V_O + NH near the interface of a-SiO₂ on a-InGaZnO₄ (model no. 2) (at a depth of 1.3 Å in amorphous InGaZnO₄ from interface 2) was studied in HISS (remark: one site in one model; includes a wider rearrangement of the stack; an unsure charge correction; its depth differs with its charge; the same calculation in HSE06 missed its lab check), where its transition level above valence band of amorphous InGaZnO4 (+3/+2) equals 1.97 eV. In on Sn's site in rutile SnO2 in P42/mnm (in its lowest form at each charge) was studied in HSE06 hybrid DFT (remark: the supercell may bias an open shell's anisotropy; not checked against measurements), where its transition level above the valence band top at a hydrostatic volume change of -1.5% (+1/0) equals 0.261 eV, its transition level above the valence band top at a hydrostatic volume change of +1.5% (+1/0) equals 0.303 eV, its transition level above the valence band top at -2% biaxial strain in the (001) plane (+1/0) equals 0.263 eV, its transition level above the valence band top at +2% biaxial strain in the (001) plane (+1/0) equals 0.314 eV, its transition level above the valence band top at -1% strain under uniaxial stress along [100] (+1/0) equals 0.282 eV and its transition level above the valence band top at +1% strain under uniaxial stress along [100] (+1/0) equals 0.286 eV. Within HSE06 (relaxed in HSE06), an O₂_i molecule in a-In-Ga-Zn-O at an In:Ga:Zn atomic ratio of 1:3:2 (cavity-adjacent position occupied in the 0 charge state by spin-triplet O₂, both O atoms uncoordinated by metal) (remark: a learned potential made the glass; not checked against measurements, and a related check on crystals missed; one site in one model) is found to have a transition level below conduction band (0/-2) of 0.83 eV, a transition level below conduction band (0/-1) of 1.25 eV and a transition level below conduction band (-1/-2) of 0.41 eV. Within optB88-vdW on rev-vdW-DF2 geometries, an ordered monolayer of the alcohol C4H10O (R-OH → RO* + H*, R = butyl, H* on a surface anion) on bare monoclinic HfO2(001) (remark: this kind of calculation missed its lab check) is found to have a packing density with the lowest energy per molecule (out of 2.53 and 3.79) of 2.53 molecules/nm². Within r2SCAN meta-GGA, an O atom (bonded to 4 In; 2.81 Å from the defect) at interstitial H (charge +1; as a hydroxyl; nearest metals In at 2.6 Å, Zn at 2.6 Å, In at 2.7 Å, In at 2.9 Å and In at 3.0 Å) in amorphous InZnO_x (In/Zn = 1/1) (remark: such values missed their lab check; a learned potential made the glass; includes a lasting rearrangement of the glass) is found to have a quadrupole coupling C_Q of ¹⁷O of 3.07 MHz and a field-gradient asymmetry η of 0.23. Within rev-vdW-DF2, an ordered monolayer of the carboxylic acid C19H38O2 (R-COOH → RCOO* + H*, R = octadecyl, H* on a surface anion) on clean (001) surface of monoclinic WO₃ (surface density 1.84 molecules per nm², 1 in each cell) (remark: not checked against measurements; protons moved, so the layer isn't quite the equation's product) is found to have a reaction energy per molecule (from the uncoated surface and the gas, negative if favourable) of -2.63 eV and a reaction energy per area (from the uncoated surface and the gas, negative if favourable) of -4.9 eV/nm². Within r2SCAN meta-GGA, an N dangling bond (backed by two Ga and one Al) with added H near the interface of Al2O3 on Al0.25Ga0.75N(0001) (1.3 Å into the Al0.25Ga0.75N from interface 2, the N face, (000-1), of Al0.25Ga0.75N against Al2O3) (remark: one site in one model; this method missed its lab check) is found to have a N-H bond length (charge state 0) of 1.022 Å, a harmonic N-H stretch wavenumber (charge state 0) of 3423 cm-1, an anharmonic N-H stretch wavenumber (charge state 0) of 3275 cm-1, a harmonic N-D stretch wavenumber (charge state 0) of 2501 cm-1 and an anharmonic N-D stretch wavenumber (charge state 0) of 2422 cm-1. Within ωB97X-D3(BJ), gaseous AlF(OH)2 (name: fluorodihydroxoaluminium) is found to have a Hirshfeld charge on the Al atom of 0.76 e, a Hirshfeld charge on the F atom of -0.30 e and a Hirshfeld charge on each hydroxo ligand of -0.23 e.